Compound & System & Theory & Remark & Estimated kinetic energy remaining in the outward motion of F once free of the surface, given a recoil of 7.93 eV [eV] \\
\hline
initially bare TiN(100), with N replaced by 3 F at 2.8 per nm² & recoil ejection of F from the surface, F atom 2.13 Å below the topmost atom, with 4 F-Ti bonds to the surface, recoil along the outward surface normal, 0.71 nm² cell, 0 K & r²SCAN molecular dynamics & not checked against measurements; the fragment may still share charge with the slab where its flight was stopped & 0.40 \\